Calculated properties

According to hybrid DFT (HSE06), calcium magnesium pyrophosphate (CaMgP2O7) (space group P-1) has a computed bandgap energy of 7.22 eV. At the r²SCAN + spin-orbit coupling level, Co2CuV (space group Fm-3m) shows a m_orb(Co) for M ∥ c of 0.051 Bohr magnetons and a cobalt orbital moment m_orb for S ∥ a of 0.053 Bohr magnetons. At the DFT (r2SCAN) level, GeMg2Ni3 (space group R-3m) shows a DOS at the Fermi level of 0.38 per eV per atom. According to DFT (r2SCAN), CaAuZn2Sn (space group I4mm) has a V/N of 21.4 A^3/atom. According to DFT (r2SCAN), Ag3Y7 (space group P63mc) has a closest Y–Ag contact distance of 2.95 Å. According to r²SCAN+U, F11Hf2NaV (space group C2/m) has an electron m* (∥ c) of 2.2 mₑ. At the r²SCAN+rVV10 level, InSbSn (space group Cm) shows a maximum ρλ over the transport axes of 24.1 ×10⁻¹⁶ Ω m². According to r²SCAN+rVV10, Bi2S4Sn (space group R-3m) has a bulk-to-shear modulus ratio of 1.68, a longitudinal wave speed c_L of 3.36 km/s, a S-wave velocity V_S of 1.94 km/s, a Debye sound velocity v_D of 2.15 km/s, a Debye temperature of 217 K and a minimum lattice contribution to the thermal conductivity of 0.46 W/m·K.